formula & symmetry & case & functional & remark & result \\
\hline
AlN(10-10) (clean surface) & - & reaction SiH2Cl2(g) → SiH2Cl* + Cl* (dissociative adsorption; SiH2Cl goes to the N atom and Cl to the Al atom) at two bonded surface atoms (bare Al and bare N), 1.23 nm² cell & HSE06-D3(BJ)//r2SCAN+rVV10 & not checked against measurements; the path is probably at a poor site & E_rxn of the product vs. separated reactants -3.81 eV \\
La,H-codoped polar orthorhombic HfO2 (Pca2₁) with La on 3.12% of cation sites and H on 1.56% of anion sites & - & stress-free, one quasi-random Hf31LaO63H cell, uniform polarization reversal with oxygen crossing the cation planes, through Pbcm & r2SCAN+rVV10 & - & mean anion displacement between the two polarization states, relative to the cations 0.699 angstrom; effective charge of an anion over its travel -2.01 e \\
La atom occupying an Mo site in amorphous Mo2C & - & mean over sites & PBEsol on r2SCAN geometries & not checked against measurements; a learned potential made the glass; only 1 site gave a value; sites were chosen for an easy hop of the host's atom & binding energy to a neighboring Mo vacancy (positive = attractive) 1.20 eV; Em (hop into adjacent Mo vacancy) 0.25 eV; ΔQ relative to Mo self-diffusion (ΔEm − Eb, vacancy mechanism, Eb > 0 for attraction) -1.66 eV \\
Al(Me-amd)Cl adsorbed on Al-terminated NiAl(100) & - & Me-amd: N,N'-dimethylacetamidinate & rev-vdW-DF2 & - & adsorption-induced work function shift Δφ for a surface area of 1.0 nm² per adsorbate 0.07 eV; highest-frequency harmonic mode of the adsorbate 3006 cm^-1 \\
CH3C adsorbed on Ir(100) & - & 1.19 nm² cell & r2SCAN+rVV10//rev-vdW-DF2 & the surface itself rearranges; a forced packing, past saturation & average formation energy per adsorbate at a coverage of 13.4 nm⁻², relative to gas-phase CH4 and H2 2.65 eV \\
interstitial H in a non-crystalline In-Ga-Sn mixed oxide (In:Ga:Sn = 4:1:1 by moles of metal) & - & 155-atom sample no. 1, Fermi level at the conduction band minimum, against ½H2 & HISS & a learned potential made the glass; the activation energy is too high, to judge by measurements on In-Ga-Zn oxides & E_f + Em (lowest formation energy, long-range migration barrier), q = +1 0.28 eV \\
reaction Rh(EtCp)(chd)* → Rh(EtCp)* + chd* on Rh(211) precovered with 7.9 NH per nm² & - & 1.78 nm² cell, chd: 1,3-cyclohexadiene & optB88-vdW//rev-vdW-DF2 & the same calculation in rev-vdW-DF2 missed its lab check on clean surfaces' barriers & forward activation barrier from the adsorbed reactant 0.97 eV \\
P diffusion along the coherent interface of Rh(111) with Ru(0001) & - & matched at 1:1 surface cells, rotated by 0°, Ru strained by -0.6% and -0.6% & DFT (PBEsol) & the same calculation in r2SCAN missed its lab check; an idealized interface & segregation energy referenced to the solute's lowest-energy site in bulk Rh (negative values favor segregation) -0.01 eV \\
amorphous Ga-Zn oxide (Ga:Zn = 5:1) & - & O atom (neighbours Ga at 1.81 Å (which has 4 O), Zn at 1.96 Å (4 O), Zn at 2.13 Å (6 O)), defect-free, quenched sample 5 & HSE06 ΔSCF on r2SCAN geometries & not checked against measurements; a learned potential made the glass & oxygen 1s core-level binding energy minus its mean value in the film without defects -0.66 eV \\
H at the Σ5 (210)[001] symmetric tilt grain boundary in fcc Al & - & interstitial, 1.12 solute atoms per nm² & PBEsol + Landauer transport & the same calculation in r2SCAN missed its lab check on pure metals' clean boundaries; may not be converged & excess specific resistance relative to the clean boundary 0.012 fΩ m²; specific resistance 0.398 fΩ m²; average electron reflection coefficient 37.3 %; G/A (Landauer) 0.9369 ×10¹⁵ S/m² \\
reaction Ni(cyclo[CCHCHCHCH])(NO)* → Ni(NO)* + cyclo[CCHCHCHCH]* on Ni/Si-terminated NiSi(010) (axes b < a < c) & - & - & harmonic transition-state theory on r2SCAN+rVV10//rev-vdW-DF2 & the same calculation in rev-vdW-DF2 missed its lab check on barriers & base-10 logarithm of the per-site reverse rate constant in s⁻¹ at 300 °C and unit coverages 11.0 \\
F-substituted anatase TiO2 (I41/amd) ([F] = 1.8×10²¹ cm⁻³, 3.12% of O sites) & - & periodic array of neutral dopants, at the undoped r2SCAN lattice, no spin-orbit coupling & HSE06 on r2SCAN geometries & this method missed its lab check & Fermi level with the valence band maximum set to zero 4.130 eV; m*_opt (electrons) 0.988 mₑ; unscreened plasma energy ħω_p 1.60 eV \\
adlayer of tmeda on Al-terminated Ni2Al3(10-11) & - & 1.21 nm² cell, tmeda: tetramethylethylenediamine & rev-vdW-DF2 & not checked against measurements & adsorption energy per adsorbate averaged over the adlayer, 0.8 per square nanometre, negative if bound -1.65 eV; adsorption energy per adsorbate averaged over the adlayer, 1.7 per square nanometre, negative if bound -1.34 eV; adsorption energy per adsorbate averaged over the adlayer, 2.5 per square nanometre, negative if bound -1.13 eV \\
the reaction Ta((CH3)3CN)(N(CH3)2)3(NH3)* → Ta((CH3)3CN)(N(CH3)2)3* + NH3* on N-terminated ε-TaN(10-11) & - & - & harmonic transition-state theory on RPBE//rev-vdW-DF2 & a pose with a barely broken bond is lower & 200 °C forward rate constant, log10(k/s⁻¹) 11.2; 300 °C forward rate constant, log10(k/s⁻¹) 11.6; 400 °C forward rate constant, log10(k/s⁻¹) 11.9 \\
fluorinated MgO(111), with 13.1 F per nm² & - & reaction Mg* + 2 F* + SiCl4(g) → Mg vacancy + MgFCl(g) + SiFCl3(g) at a top Mg atom (originally bonded to 3 O and 3 F), 1.22 nm² cell & HSE06-D3(BJ)//r2SCAN+rVV10 & r2SCAN+rVV10 missed its lab check on which materials etch & overall reaction energy per atom removed 6.43 eV \\
Ge(111), with one H on each top Ge atom & - & etch step (*Ge)GeCl3 + H2O(g) → *GeH + GeCl3(OH)(g) (H2O breaking the last Ge-Ge back bond), 1.25 nm² cell & transition-state theory on RPBE//r2SCAN+rVV10 & r2SCAN+rVV10 missed its lab check on barriers & log10 of the rate of passage through the TS in s⁻¹ per free site from the gas-phase reactant at 1 Torr and 25 °C -31.6; log10 of the rate of passage through the TS in s⁻¹ per free site from the gas-phase reactant at 1 Torr and 250 °C -17.1; log10 of the rate of passage through the TS in s⁻¹ per free site from the gas-phase reactant at 1 Torr and 600 °C -9.2 \\
atomic O adsorbed on Ru/Si-terminated CsCl-type RuSi(110) precovered with 12.3 O per nm² & - & 0.97 nm² cell & optB88-vdW//rev-vdW-DF2 & the same calculation in rev-vdW-DF2 missed its lab check on clean surfaces; the surface itself rearranges; the layer rearranges into a higher form than its reference, and a lower one may exist; the layer has a lower arrangement that the search missed; the search may have missed a lower arrangement of the layer; may include a further rebuilding of the surface & ΔE_form (ref. H2O(g) and H2(g)) -0.58 eV; ΔΔE_ads vs. clean surface (positive = weaker binding) -0.26 eV \\
tetragonal SrTiO3 & I4/mcm & substitutional Co impurity at the Ti site (Co_{Ti}), charge -1, spin 2, about C1 symmetry, nucleus: Co with 6 O at 1.85 to 2.03 Å, part of the defect and with the most spin & DD-PBE0 on HSE06 geometries & not checked against measurements; the ground state is unsure; some of the distortion may be the host's own & ⁵⁹Co NQCC 167 MHz \\
hydroxylated anatase TiO2(001), with 4.7 terminal OH per nm² & - & reaction O-H* + O-TiI3* → (O)2TiI2* + HI (later ligand exchange; following O-H* + TiI4 → O-TiI3* + HI; the grafted Ti is bonded to one O and one OH of the surface), 1.28 nm² cell & rev-vdW-DF2//r2SCAN+rVV10 & r2SCAN+rVV10 missed its lab check on barriers & Ea 0.34 eV; Eb,rev referenced to the adsorbed products 0.29 eV; effective energy barrier including the desorption step (largest climb from any state to any later state) 0.34 eV \\
SiN(C(CH3)(NCH3))(CH3)* + H* formation from SiHN(C(CH3)(NCH3))(CH3)* on (110)-oriented, Co/Si-terminated CoSi2 & - & - & harmonic transition-state theory on r2SCAN+rVV10//rev-vdW-DF2 & the same calculation in rev-vdW-DF2 missed its lab check on barriers & 200 °C forward rate constant, log10(k/s⁻¹) 5.5; 300 °C forward rate constant, log10(k/s⁻¹) 6.9; 400 °C forward rate constant, log10(k/s⁻¹) 7.8; base-10 logarithm of the per-site reverse rate constant in s⁻¹ at 300 °C and unit coverages 0.4 \\
amorphous SiO2 with 4.1 OH per nm² & - & reaction O-H* + O-Sn(OH)3* → (O)2Sn(OH)2* + H2O (condensation; following O-H* + SnCl4 → O-SnCl3* + HCl and then O-SnCl3* + H2O → O-SnCl2(OH)* + HCl and then O-SnCl2(OH)* + H2O → O-SnCl(OH)2* + HCl and then O-SnCl(OH)2* + H2O → O-Sn(OH)3* + HCl; the grafted Sn is bonded to one O and one OH of the surface), 1.45 nm² cell & HSE06-D3(BJ)//r2SCAN+rVV10 & one patch of a glass that a learned potential made & calculated thin-slab band gap with surface states for the starting surface 6.60 eV; E_HOMO (slab, vs. vacuum, before reaction) -8.75 eV; vacuum-referenced LUMO level of the slab prior to the reaction -2.15 eV; calculated gap between the highest occupied and lowest unoccupied levels of the thin slab at the transition state (surface states included) 6.55 eV; calculated E_LUMO − E_HOMO of the thin slab after the step (surface states counted, any volatile product removed) 6.23 eV; E_HOMO (slab, vs. vacuum, after reaction, any gas product removed) -9.33 eV \\
uncoated TiN(100) substrate & - & ordered monolayer of the carboxylic acid C8H8O2 (R-COOH → RCOO* + ½ H2, R = benzyl), 3.74 molecules per nm², 1 per cell & rev-vdW-DF2 & this kind of calculation missed its lab check; such changes were mostly too negative & coating-induced work function change 0.40 eV \\
RhAl & Pm-3m & Os migration by the vacancy mechanism, on Rh's site, paired with a vacancy of Rh & DFT (r2SCAN) & not checked against measurements & binding energy of the solute–vacancy pair (positive values mean binding) -0.06 eV \\
reaction SiCl4* → SiCl3* + Cl* on Ni-terminated δ-Ni2Si(100) (axes b < a < c) precovered with 5.7 Cl per nm² & - & 1.05 nm² cell & harmonic transition-state theory on RPBE//rev-vdW-DF2 & any barrier to entering the layer is left out; DFT didn't follow the whole path; may be too fast, as any rise to the separated fragments isn't counted & log10(reaction probability per collision from the gas) at 300 °C, site blocking by the layer ignored -18.2 \\